Simulation summary

formula	system	theory	remark	result
F-covered Ru(10-10) (1.1 F atoms per nm² on the terrace)	etch step *RuO2F + *F → RuO2F2(g) (the Ru is an adatom, and takes F from the terrace), in-plane supercell area: 0.92 nm2	r2SCAN+rVV10	r2SCAN+rVV10's magnetism here may be an artefact	Ru-F separation at the saddle point (bond formed in the reaction) 2.72 Å; Ru-F interatomic distance at the saddle point, shorter of two bonds the reaction breaks 2.00 Å; Ru-F distance at the transition state, a bond that the reaction breaks, longer of two 2.61 Å; ω_imag at the TS, lower bound on its absolute value 149 1/cm
substitutional Nb at a site 3.0 Å below the Mo(100) surface	-	rev-vdW-DF2	-	signed vertical distance of Nb above the clean slab's top atoms -3.02 Å; shift of Nb from its lattice site 0.01 Å; shortest Nb–Mo distance 2.74 Å; AIM atomic charge q_Nb 0.61 e; largest shift in a host atom's position 0.03 Å